Computed values

| compound | space group | case | functional | remark | result |
|---|---|---|---|---|---|
| Ta3Nb4(110) surface | I4/mmm, tetragonal | film thickness 7.0 Å | r2SCAN+SOC | - | mean density of states in a window of roughly ±0.2 eV centred on EF 1.217 states/eV per atom |
| Co2AlSi | - | thin (110)-oriented layer, ca. 8 Å thick, in the ordered crystal's own setting | DFT-HSE06 | doubtful: a missing or small moment may come from starting with too little spin, or none | mean density of states in a window of roughly ±0.2 eV centred on EF 0.366 states/eV per atom |
| LaY5Al4 | P4/mmm, tetragonal | - | r2SCAN+rVV10 | - | mean density of states in a window of roughly ±0.2 eV centred on EF 0.579 states/eV per atom |
| Pd4As(001) surface | P-421c, tetragonal | film thickness 8.5 Å | DFT-HSE06 | - | mean density of states in a window of roughly ±0.2 eV centred on EF 0.398 states/eV per atom |
| CoSn4(100) surface | P4/nbm, tetragonal | film thickness 9.3 Å | DFT-PBEsol | - | mean density of states in a window of roughly ±0.2 eV centred on EF 0.713 states/eV per atom |
| Sc4IrCoNi2(11-20) surface | R-3m, rhombohedral | film thickness 11.1 Å | BLYP | - | mean density of states in a window of roughly ±0.2 eV centred on EF 0.623 states/eV per atom |
| HfCu4Zn4(110) surface | I4/mmm, tetragonal | film thickness 11.9 Å | DFT-HSE06 | - | mean density of states in a window of roughly ±0.2 eV centred on EF 0.358 states/eV per atom |
| Sc2PdZn6 | C2/m | - | DFT-HSE06 | - | mean density of states in a window of roughly ±0.2 eV centred on EF 0.310 states/eV per atom |
| WMo2Ge6(010) surface | Immm, orthorhombic | film thickness 16.4 Å | HSEsol | - | mean density of states in a window of roughly ±0.2 eV centred on EF 0.248 states/eV per atom |
| Ti5O2(001) surface | C2/c, monoclinic | film thickness 5.4 Å | DFT-r2SCAN | - | mean density of states in a window of roughly ±0.2 eV centred on EF 0.847 states/eV per atom |
| VPt3 | - | thin (001)-oriented layer, film thickness ca. 9 Å, {0001} surface in the underlying hexagonal setting, Pd substitution at the outermost Pt positions | DFT-PBEsol | - | mean density of states in a window of roughly ±0.2 eV centred on EF 0.853 states/eV per atom; spin polarization P close to the Fermi level 34.89 %; largest on-site spin moment 1.006 Bohr magnetons |
| Ti5In4(110) surface | I4/mmm, tetragonal | film thickness 21.4 Å | mBEEF | - | mean density of states in a window of roughly ±0.2 eV centred on EF 0.833 states/eV per atom |
| Pu | Fddd, orthorhombic | - | DFT-HSE06 | - | mean density of states in a window of roughly ±0.2 eV centred on EF 0.936 states/eV per atom; mean Fermi speed 3.208 10⁵ m/s |
| Ir3Ni | Pmmm | (110) surface, 8.7 Å film | DFT (LDA) | - | mean density of states in a window of roughly ±0.2 eV centred on EF 1.300 states/eV per atom |
| LaGa3Al(100) surface | I4mm, tetragonal | film thickness 6.7 Å | DFT-HSE06 | doubtful | mean density of states in a window of roughly ±0.2 eV centred on EF 0.320 states/eV per atom |
| ZrNb2Mo2(001) surface | Cmcm, orthorhombic | film thickness 4.7 Å | DFT (LDA) | - | mean density of states in a window of roughly ±0.2 eV centred on EF 1.238 states/eV per atom |
| Sc3ZnGa3Ge2 | P-62m, hexagonal | - | r2SCAN+D3(BJ) | - | mean density of states in a window of roughly ±0.2 eV centred on EF 0.400 states/eV per atom |
| Hf4NbS10 | C2/m, monoclinic | two-dimensional crystal, 2 ML | r2SCAN+D3(BJ) | - | mean density of states in a window of roughly ±0.2 eV centred on EF 0.302 states/eV per atom |
| BaCaZn | P4/nmm, tetragonal | - | DFT (LDA) | - | mean density of states in a window of roughly ±0.2 eV centred on EF 0.796 states/eV per atom |
| W5Mo3 | P4/mmm, tetragonal | - | r2SCAN+SOC | doubtful | mean density of states in a window of roughly ±0.2 eV centred on EF 0.414 states/eV per atom |
| Ti3W4 | - | thin (0001)-oriented layer, roughly 13 Å in thickness, a {111} face of the cubic parent, outermost tungsten substituted with tantalum | DFT-r2SCAN | - | mean density of states in a window of roughly ±0.2 eV centred on EF 1.276 states/eV per atom |
| ScHfIr2(110) surface | P4/mmm, tetragonal | film thickness 11.0 Å | DFT-r2SCAN | - | mean density of states in a window of roughly ±0.2 eV centred on EF 0.663 states/eV per atom |
| SnSeTe(110) surface | C2/m, monoclinic | film thickness 11.4 Å | DFT-r2SCAN | - | mean density of states in a window of roughly ±0.2 eV centred on EF 0.309 states/eV per atom |
| La5NiTe2(010) surface | Pbam, orthorhombic | film thickness 18.8 Å | DFT-HSE06 | - | mean density of states in a window of roughly ±0.2 eV centred on EF 0.838 states/eV per atom |
| Mo3Cr | P4/mmm | (110) surface, 4.3 Å film | DFT-PBEsol | doubtful | mean density of states in a window of roughly ±0.2 eV centred on EF 1.148 states/eV per atom |
| V4W5(010) surface | C2/m, monoclinic | film thickness 8.6 Å | DFT-HSE06 | - | mean density of states in a window of roughly ±0.2 eV centred on EF 0.684 states/eV per atom |
| MnIr2Ni6 | P-1 | - | TASK | not the ground state | mean density of states in a window of roughly ±0.2 eV centred on EF 1.052 states/eV per atom; spin polarization P close to the Fermi level -53.46 %; largest on-site spin moment 3.829 Bohr magnetons |
| PdAg2GaF6(110) surface | P-1, triclinic | film thickness 6.5 Å | DFT-r2SCAN | - | mean density of states in a window of roughly ±0.2 eV centred on EF 0.388 states/eV per atom |
| MgZr2Au3 | P4/mmm | (110) surface, 8.7 Å film | r2SCAN+D3(BJ) | - | mean density of states in a window of roughly ±0.2 eV centred on EF 0.881 states/eV per atom |
| ZrAu2Al2 | P4/nmm | (100) surface, 4.1 Å film | r2SCAN+SOC | - | mean density of states in a window of roughly ±0.2 eV centred on EF 0.685 states/eV per atom |
| Ag2PO4(001) surface | Fddd, orthorhombic | film thickness 11.8 Å | DFT-r2SCAN | - | mean density of states in a window of roughly ±0.2 eV centred on EF 0.420 states/eV per atom |
| TaAlN2 | P3m1 | (11-20) surface, 4.7 Å film | DFT-PBEsol | - | mean density of states in a window of roughly ±0.2 eV centred on EF 0.317 states/eV per atom |